DFT-PBE run on trigonal MgCdSSe (space group P3m1, No. 156), under biaxial strain of +1% in the (11-20) plane finished: theoretical smallest valence-to-conduction band gap at the same k-point = 1.215 eV